DFT results

formula & space group & system & theory & DOS near EF (about ±0.2 eV) [states/eV per atom] & spin polarization near EF [%] & highest spin moment of any atom [μ_B] \\
\hline
ScTiMn4 & F-43m & parallel spins & MS-PBEl & 0.736 & 33.87 & 0.928 \\